DFT results

DFT-r2SCAN gives hexagonal CuYP [P6₃/mmc] a cell parameter a of 3.900 Å and a unit-cell edge length c of 7.955 Å. DFT-PBEsol predicts that the neutral Ga vacancy (site 1 of 3) in orthorhombic AlGa₅N₆ [C222] (24-atom simulation cell, with respect to the elemental phases) (remark: doubtful: the cell, or its vacuum, may be too small for this result) has a ΔEf of 6.78 eV. PET-OMat-S (machine-learned potential) gives the (100) surface of tetragonal WHf₂Si₂ [P4/mbm] (d_slab = 6.6 Å) a surface energy γ of 2.47 J/m^2. DFT-PBEsol gives Zn on the Mn site (site 2 of 2) in rhombohedral Mn₃CrS₆ [R3̄] (1 out of 9) an energy of substitution of 1.02 eV. PET-OMat-S (machine-learned potential) gives Au3In3Sn [R-3] a C44 of 7.32 GPa, a Poisson's ratio (Voigt–Reuss–Hill average) of 0.441, a longitudinal sound velocity vl (polycrystalline) of 2.495 km/s, a polycrystalline transverse sound velocity of 0.810 km/s and a Debye temperature from elastic wave velocities of 93.12 K. HLE17 predicts that Cd2SiF8 [C2/m] has a CBM effective mass of 0.61 m0. MS0 gives the (001) surface of monoclinic CaGeO₃ [C2/c] (d_slab = 10.7 Å) (remark: doubtful: it includes the strain energy of another functional's geometry) a surface energy γ of 0.80 J/m^2. DFT-PBEsol gives the (110) surface of tetragonal TiS [I4₁md] (d_slab = 11.3 Å) an electron affinity χ of 3.21 eV. DFT-r2SCAN predicts that Mg on the Ge site (6-fold site) in monoclinic CaGe₂O₅ (1 out of 8) has a cell parameter a of 6.585 Å, a unit cell dimension b of 8.835 Å, a unit-cell edge length c of 7.082 Å, an average bond length at the dopant site (6 nearest neighbors) of 2.038 Å and a relative change in volume per atom of 2.924 %. DFT (LDA) predicts that a slab cut parallel to the (001) plane of AgRbS₃ (around 10 Å in thickness, indices relative to the ordered structure's axes, outermost S exchanged for Te) has an electron affinity χ of 3.65 eV. vdW-DF3-opt2 predicts that the (110) surface of monoclinic Mo₂Hf₂C₃ [C2/m] (d_slab = 9.0 Å) has a vacuum work function of 3.39 eV. r²SCAN+D3(BJ) gives the (111) surface of cubic Cu₂P [Fm3̄m] (d_slab = 9.4 Å) a DOS within ~0.2 eV of EF of 0.518 states/eV per atom. DFT-r2SCAN predicts that Mn substituting for Rh in Ru2RhAl3 [P4/mmm] (1 in 4) has a DOS within ~0.4 eV of EF of 0.502 states/eV per atom, a DOS spin polarization near EF of -7.72 %, a net spin magnetization integrated over the cell of 3.881 Bohr magnetons and a maximum atom-resolved spin moment of 3.662 Bohr magnetons. DFT-r2SCAN predicts that the (100) surface of monoclinic Zr₃Hf₂YN₆ [C2/m] (d_slab = 20.6 Å) has a theoretical E_gap of 0.00 eV. DFT-r2SCAN gives orthorhombic PbAl₁₇Ga₉P₁₈As₉ [Imm2] (remark: doubtful) a maximum atom-resolved spin moment of 0.030 Bohr magnetons. DFT-HSE06 gives Pb4CdS2Te3 [Cm] an atomic volume of 30.7 Å³ per atom.